DFT results

* clean MgO(100) surface, C atom (bonded to 3 H and Al; one of 2 alike) of intact adsorbed AlMe3, at a coverage of 0.71/nm²: PBEsol ΔSCF on r2SCAN+rVV10 geometries (remark: not checked against measurements) C 1s binding energy shift relative to C bonded to 3 H and Al in gas-phase trimethylaluminum -1.66 eV
* bare Ru(0001) surface, reaction Ru(EtCp)2 → C14H17Ru* + H* (by C-H scission; Ru(EtCp)2 = bis(ethylcyclopentadienyl)ruthenium) at a full inhibitor layer of bis(dimethylamino)dimethylsilane (bound by SiMe2(NMe2)2 → SiC6H17N2* + ½ H2; 1.9 per nm²), less one molecule per cell,, A = 1.57 nm² per cell: r2SCAN+rVV10 (remark: not checked against measurements) ΔEr for forming the adsorbed products from the non-interacting reactants -1.04 eV
* the 180° domain wall on (10-10) in wurtzite Ga0.685Sc0.315N, the zigzag inversion boundary IDB*, one random arrangement of 216 sites: r2SCAN+rVV10 (remark: not checked against measurements) γDW 219 mJ/m², average Peierls-type barrier for one-step motion of a flat domain wall 347 mJ/m²
* tetragonal WSi₂ (I4/mmm, no. 139), C11b-type, sheared along [100] on the (001) plane, remaining stresses relaxed to zero: DFT (r2SCAN) length of the most stretched Si–Si bond at 17.5% shear strain 2.826 Å, length of the most stretched Si–Si bond at 21% shear strain 2.875 Å
* Ba-doped monoclinic Hf₀.₅Zr₀.₅O₂ (P21/c) with Ba on 3.12% of cation sites and charge-compensating vacancies on 1.56% of O sites, +2% biaxial strain relative to the polar phase's (001) plane, lowest-energy orientation for this phase, one Zr₁₆Hf₁₅BaO₆₃ SQS cell: r2SCAN+rVV10 mean Born effective charge on Ba atoms 2.89 e, mean Born effective charge on Hf atoms 5.18 e, mean Born effective charge on Zr atoms 5.24 e, mean Born effective charge on O atoms -2.61 e
* dissociation of adsorbed Al(CH₃)₃F into adsorbed Al(CH₃)₃ and F on W(110): harmonic transition-state theory on r2SCAN+rVV10//rev-vdW-DF2 (remark: the same calculation in rev-vdW-DF2 missed its lab check on barriers; a pose with a barely broken bond is lower; only an estimate, as no saddle converged) log10 k_fwd (s⁻¹) at 200 °C 13.0, log10 k_fwd (s⁻¹) at 300 °C 13.1, log10 k_fwd (s⁻¹) at 400 °C 13.1
* amorphous gallium zinc oxide with an atomic Ga:Zn ratio of 1:2, Zn atom (bonded to 4 O at 1.94 to 2.05 Å), defect-free, melt-quenched sample 1: DFT (r2SCAN) (remark: such values missed their lab check; a learned potential made the glass) nuclear quadrupole coupling constant C_Q of ⁶⁷Zn -13.8 MHz, EFG asymmetry parameter η 0.79
* gas-phase reaction CH3CH(CH3)NCHCHNH → CH3CHCH2 + NHCHCHNH: optB88-vdW//PBE0-D3(BJ) (remark: not checked against measurements) reaction enthalpy at 298 K 92.0 kJ/mol
* amorphous 3:1:1 indium-gallium-zinc oxide, O atom (bonded to 1 In, 1 Ga and 1 Zn; to 2 In, 1 Ga and 1 Zn without the defect; 2.56 Å from the defect) at an O vacancy (charge +2; the missing O was bonded to 2 In and 2 Zn; nearest metals Zn at 2.2 Å, Zn at 2.7 Å, In at 2.9 Å, Ga at 3.1 Å and Ga at 3.1 Å): DFT (r2SCAN) (remark: such values missed their lab check; a learned potential made the glass) ¹⁷O quadrupole coupling constant (C_Q) 5.24 MHz, EFG asymmetry parameter η 0.64
* c-In₂O₃, Oᵢ-Si_In pair, charge 0, spin 1/2, on the In site with 6 O at a mean 2.19 Å, about C1 symmetry, nucleus: O with 1 Si at 1.62 Å and 1 In at 2.47 Å, part of the defect, 2.09 Å from the atom with the most spin: PBEsol on HSE06 geometries (remark: this charge is never the stable one) ¹⁷O A_iso -111 MHz, A_dip(¹⁷O) (A∥ = A_iso + 2A_dip) -50.4 MHz, integrated spin magnetization in the atom's Voronoi volume 0.317 electrons
* amorphous HfO2 between TiN(001) electrodes with 5.2 more O per nm², O atom (bonded to 1 Ti at 1.80 Å and 2 Hf at 2.10 to 2.50 Å; 2.8 Å from the defect's centre; 1.9 Å into the amorphous HfO2 from the electrode's outer plane) at O on N's site (in the electrode's outer plane) in a stack: PBEsol ΔSCF on r2SCAN geometries (remark: atoms' shifts narrowly missed their lab check; one small model of the interface; the stack has a lower, rebuilt form; the oxide's binding energies are probably too high) BE(O 1s) from the Fermi level after calibration against a single measured line 529.88 eV
* beta-Si3N4 (P63/m), Y on Si's site, net spin 2 μB at charge +1 and 1 μB at charge 0: hybrid DFT (HSE06) (remark: it has rearranged away from the named sites; such energies were too low in their lab check) vertical emission energy for recombination of a conduction band electron with the defect in charge state +1 4.53 eV, vertical optical transition energy for hole ionization at q = +1 1.23 eV